interstitial H in amorphous In-Ga-Zn oxide (In:Ga:Zn = 1:1:4) by HSE (remark: a learned potential made the glass; not checked against measurements; only 11 of 24 sites gave a value; in r2SCAN it would probably ionise first at some sites; a larger cell would probably lower r2SCAN's barrier at most sites) -> inter-site standard deviation of the lowest single-step barrier, metal-bound H to hydroxyl, charge -1 0.23 eV
amorphous Si3N4 with surface densities of 4.3 NH2 and 4.3 NH per nm², reaction PH3 → PH2* + H* (with the H going to the surface's N, opening one of the surface's Si-N bonds), 1.16 nm² surface unit cell by r2SCAN+rVV10 (remark: this method missed its lab check on barriers; an unconfirmed saddle; its edge-sharing tetrahedra may be unusually reactive; one patch of a glass that a learned potential made; the saddle may be that of another motion; the slab has a lower form) -> activation barrier relative to the adsorbed state 1.04 eV, ETS relative to the separated reactants 0.71 eV
organosilicate glass (SiCOH) with one methyl group to three Si (modelled as Si30C10O55H30), one HCl molecule, at one cell's bottleneck, centred 1.13 Å from the nearest atom of the undisturbed glass, closest contact H to O 1.73 Å by transition-state theory on r2SCAN+rVV10 (remark: not checked against measurements; the glass is a bond-switching model; the top is approximate, as no saddle converged; uncertain by an order of magnitude or more; a real film may be far more permeable) -> log₁₀[P/(mol m⁻¹ s⁻¹ Pa⁻¹)] (that cell, dilute gas, 200 °C) -20.0, log₁₀[P/(mol m⁻¹ s⁻¹ Pa⁻¹)] (that cell, dilute gas, 400 °C) -18.5
fluorine transfer from TiNF* to the N/Ti-terminated TiN(100) surface to give TiN* and F* by optB88-vdW//rev-vdW-DF2 (remark: the same calculation in rev-vdW-DF2 missed its lab check) -> energy barrier for the surface reaction from the adsorbed initial state 1.72 eV
dissociation of adsorbed AlH(CH3)I into AlH(CH3)* and I* on Al-terminated θ-CuAl2(001) by RPBE//rev-vdW-DF2 (remark: an earlier saddle may be higher) -> energy barrier for the surface reaction from the adsorbed initial state 0.12 eV, saddle-point energy with respect to the gaseous reactant -1.13 eV
4H-SiC, Si-site Mn, 1×10²⁰ defects per cm³ on Si k sites of the 4H polytype, +1 charge state, 2 unpaired electrons each, excluding scattering by free carriers, orientationally averaged by HSE06 (partly with r2SCAN force constants) + T-matrix and Boltzmann transport (remark: the same calculation in r2SCAN missed its lab check on dopants that give free carriers; leaves out scattering by the defect's spin or reorientation; from a small supercell, whose images affect the defect strongly) -> lattice thermal conductivity at 300 K with defect scattering from the mass difference only 311 W/m·K
a-InGaZnO4 at a low density of 5.24 g/cm³, O atom (bonded to 1 In and 2 Zn; 3.00 Å from the defect) at an O vacancy (charge +2; the missing O was bonded to 1 In and 2 Ga; nearest metals Ga at 1.9 Å, Ga at 2.0 Å, In at 2.6 Å, In at 3.0 Å and Zn at 3.5 Å) by LAK on r2SCAN geometries (remark: such values missed their lab check; a learned potential made the glass) -> C_Q(¹⁷O) 5.22 MHz
bare (-111) surface of monoclinic HfO2, F atom (bonded to Mo, and to Hf of the surface; one of 3 alike) of intact adsorbed MoF6, surface coverage 0.76 nm⁻² by HSE06 ΔSCF on r2SCAN+rVV10 geometries (remark: its lab check passed, but had no case like this; at best metastable, as a reacted form is lower) -> F 1s XPS binding energy referred to the vacuum level of the surface before adsorption and calibrated to a single measured peak 690.89 eV
interstitial N at the metastable form of the coincidence interface of Al-terminated θ-CuAl2(001) with Ta-terminated WC-type TaN(0001), most stable interstitial site, one solute atom per 1.08 nm², matched at 3:15 surface cells, rotated by 15°, TaN strained by 0.1% and -3.7% by r²SCAN (remark: not checked against measurements; an idealized interface, with no sites tried inside the TaN; the clean interface may be only metastable) -> segregation energy, E_seg, with the solute at an interstitial site in bulk CuAl2 as reference (negative for attraction) -0.41 eV
H-decorated Mo(110)–bcc Ta(110) coincidence interface, one impurity atom per 0.63 nm², near-coincidence match of 9:8 surface cells, in-plane rotation 19.5°, misfit accommodated by straining the tantalum 1.1% and 1.1% by RPBE (remark: not checked against measurements; an idealized interface, with no sites tried inside the Ta; an atom of the conductor has entered the other material) -> solute binding energy at the most stable site relative to an interstitial site in bulk Mo, negative if bound -0.63 eV
F adsorbed on clean diamond C(100)-2×1 with unbuckled dimers, 15.8 atoms/nm², surface unit cell of 1.01 nm² by RPBE//r2SCAN+rVV10 (remark: r2SCAN+rVV10 missed its lab check on level shifts; r2SCAN+rVV10's magnetism here may be an artefact) -> change in vacuum level on surface modification, aligned to the potential in the slab interior 1.37 eV
an isolated pair of neutral K and Co atoms, lowest electronic state found, positive if the Co end is positive by scalar-relativistic r2SCAN -> electric dipole moment μ(r = 0.2 Å) 1.36 D, electric dipole moment μ(r = 0.25 Å) -4.15 D, electric dipole moment μ(r = 0.3 Å) -3.80 D, electric dipole moment μ(r = 0.35 Å) -3.83 D, electric dipole moment μ(r = 0.4 Å) -3.88 D, electric dipole moment μ(r = 0.45 Å) -3.84 D
loss of the N(CH3)2 ligand from Al(N(CH3)2)Cl2* to form AlCl2* and N(CH3)2* on the Al-terminated (110) surface of Al3Ta by harmonic transition-state theory on RPBE//rev-vdW-DF2 -> decadic logarithm of the forward rate coefficient in s⁻¹ at 200 °C 2.3, decadic logarithm of the forward rate coefficient in s⁻¹ at 300 °C 4.3, decadic logarithm of the forward rate coefficient in s⁻¹ at 400 °C 5.7, log10(k_rev/s⁻¹) at 300 °C, per site at unit coverages 7.8, log10 of the reaction probability per incident gas molecule at 300 °C -1.3
α-cristobalite SiO2(101) with 4.9 Q³ silanols/nm², W atom (in F5W; bonded to 5 F, and to O of the surface) of the adsorbed product of the step O-H* + WF6 → O-WF5* + HF, surface coverage 0.61 nm⁻² by HSE06 ΔSCF on r2SCAN+rVV10 geometries (remark: its lab check passed, but had no case like this; its calibration, in a metal, may not carry over; the product may have lower forms; less sure, as electrons probably drifted into a level that the hole pulls down; functionals disagree widely; less sure for a transition metal in a compound) -> W 4f7/2 XPS binding energy referred to the vacuum level of the surface before adsorption and calibrated to a single measured peak 44.94 eV
B33 TiNi (Cmcm), axes a < c < b by RPBE -> cell parameter a 2.965 angstrom, lattice parameter b 9.481 angstrom, c-axis length 4.047 angstrom
hydroxylated rutile SnO2(110) with 4.7 terminal OH and 4.7 bridging OH per nm², reaction O-GaMe2* + H2O → O-GaMe(OH)* + CH4 (co-reactant's ligand exchange; following O-H* + GaMe3 → O-GaMe2* + CH4; the grafted Ga is bonded to one O and one OH of the surface), surface cell area 1.29 nm² by HSE06-D3(BJ)//r2SCAN+rVV10 (remark: not checked against measurements; sensitive to the slab's thickness) -> adsorption energy of the reactant before it reacts (negative values mean binding) -0.78 eV, reaction energy with both reactants and products at infinite separation -1.27 eV, ΔE_rxn from the separated reactants to the adsorbed products, prior to desorption -1.47 eV, desorption energy of the volatile product 0.20 eV